{"compound": "WMo₂O₆", "space_group": "P4₂/mnm, No. 136", "system": "temperature: 300, mass of: Mo, mass: 183.8", "method": "Boltzmann equation in r2SCAN+U, with Mo's mass set to 183.8", "r2SCAN+U BTE mode-averaged phonon linewidth normalized by frequency at 300 K with mass substitution on one element [%]": 0.83, "relative coherence contribution to the lattice thermal conductivity at 300 K (BTE, r2SCAN+U, mass of one element modified) [%]": 1.52, "ratio of four-phonon to total scattering for heat-transporting modes at T = 300 K in an r2SCAN+U BTE calculation with the mass of one atomic species altered [%]": 3.2, "phonon mean free path at 50% cumulative lattice thermal conductivity at 300 K (BTE, r2SCAN+U, one element's mass changed) [nm]": 118.3}
{"compound": "YSF", "space_group": "P63/mmc", "method": "r2SCAN+rVV10", "calculated E_gap [eV]": 2.9}
{"compound": "barium germanate (BaGeO₃)", "space_group": "P1̄, No. 2", "method": "HSE", "calculated E_gap [eV]": 5.1}
{"compound": "Mo₂Be", "space_group": "I4/mcm, No. 140", "system": "(211) surface plane", "method": "r²SCAN", "surface formation energy [J m-2]": 3.2}
{"compound": "rhombohedral cadmium titanate", "system": "(011̄2) surface plane", "method": "r2SCAN+rVV10", "surface formation energy [J m-2]": 1.3}
{"compound": "LaGaBi₂", "space_group": "P6/mmm, No. 191", "method": "r²SCAN", "bulk modulus [GPa]": 56}
{"compound": "Mg₂Zn₃SeS₄", "space_group": "I4̄m2, No. 119", "method": "r2SCAN, of the electrons alone, at long wavelengths", "birefringence Δn": 0.031, "index of refraction (n)": 2.194}
{"compound": "Na₂BaSiS₄", "space_group": "I4̄2m, No. 121", "method": "r²SCAN", "r2SCAN electronic dielectric constant": 3.95}